Computed values

NbAl (space group #227), at the lattice parameters of WAl; HSE06 hybrid DFT (remark: without LO-TO splitting); highest optical phonon frequency at Γ: 366 cm-1
CaGa2O4 (space group P21/m), on the lattice of CaAl2O4; r2SCAN meta-GGA (remark: without LO-TO splitting); highest optical phonon frequency at Γ: 804 cm-1